DFT results

According to DFT (PBEsol), SnWO5 in I4mm has a mean atomic volume of 18.7 Å3/atom.